DFT results

| Formula | Case | Method | Remark | Preferred charge state in the p-type limit (Fermi level at the Si₀.₅Ge₀.₅ VBM) [e] | Favored charge state under n-type-limit conditions, EF = EC of Si₀.₅Ge₀.₅ [e] |
|---|---|---|---|---|---|
| a Si vacancy with added 2 H near the interface of pseudomorphic Si0.5Ge0.5 on Si(001) | 3.4 Å into the Si from interface 1 | HISS | one site in one model; shallow levels aren't counted | 0.00 | -1 |
| Ge monovacancy in the vicinity of the Si₀.₅Ge₀.₅(001)/SiO₂ interface with Si₀.₅Ge₀.₅ epitaxially strained to Si | 9.0 Å into the Si0.5Ge0.5 from interface 2, at a site bonded to 2 Ge + 2 Si | HISS | one site in one model; shallow levels aren't counted; a nearby site is lower; a lower state of another sort isn't counted | 0.00 | -2 |